First-principles data

Q: What does r2SCAN give for an O atom (bonded to 1 In, 1 Ga and 1 Zn; 3.91 Å from the defect) at interstitial H (charge -1; as a hydroxyl; nearest metals Zn at 2.2 Å, Ga at 2.4 Å, Ga at 2.6 Å, In at 2.7 Å and Ga at 3.1 Å) in amorphous form of InGaZnO4 (remark: not checked against measurements; a learned potential made the glass; the structure isn't a minimum in HSE06; metals trap two of the electrons, and in HSE06 such forms are almost never as stable as charge +1; includes a lasting rearrangement of the glass; without the cell's charged background, about 0.2 eV higher per unit of positive charge; with the core hole its sign may differ)?
A: The ΔE_B(O 1s, initial state) with respect to the pristine-film O average is 0.00 eV and the O 1s binding energy shift without final-state effects, relative to the same atom in the absence of the defect is 0.15 eV.